DFT results

We ran GGA-PBE on Ga₆AsP₄N in P1 and found that its excess enthalpy over a mechanical mixture of Cc Ga₃P₂N and Cc Ga₃AsP₂ is 33.70 meV/atom.